Computed values

Crystal	System	Method	Remark	⁷¹Ga NMR quadrupolar coupling parameter C_Q [MHz]
amorphous InGaZnO4 (cooled at 270 K/ps)	Ga atom (bonded to 4 O at 1.87 to 1.93 Å), defect-free, quenched sample 8	LAK on r2SCAN geometries	such values missed their lab check; a learned potential made the glass	-24.2